Within HSE06-D3(BJ)//r2SCAN+rVV10 with a ωB97M-V cluster correction, the etch step (*Ge)2(*GeH)Ge(OH) + H2O(g) → (*Ge)2Ge(OH)2 + *GeH2 (H2O breaking the Ge-Ge dimer bond) on (2×1)-reconstructed Ge(100) surface with each dimer atom capped by a single H (A_cell = 1.28 nm²) (remark: r2SCAN+rVV10 missed its lab check on barriers) is found to have an activation energy from the adsorbed state of 1.32 eV, a ΔE_TS vs. isolated reactants of 0.86 eV and a reverse barrier of 1.15 eV. Within ωB97M-V//r2SCAN+rVV10, the ligand transfer F* + SiF2Cl2 → Cl* + SiF3Cl, which hands Cl to a top Si atom (originally bonded to 3 O and 1 F) on α-cristobalite SiO2(101), θ(F) = 4.9 nm⁻² (1.63 nm² slab cell) (remark: r2SCAN+rVV10 missed its lab check on barriers) is found to have an activation energy from the adsorbed state of 2.00 eV, a ΔE_TS (relative to the separated reactants) of 1.64 eV, a reverse activation energy from the adsorbed products of 1.87 eV and an effective activation energy E_a,eff (largest uphill climb from any state to a later one, desorption included) of 2.00 eV.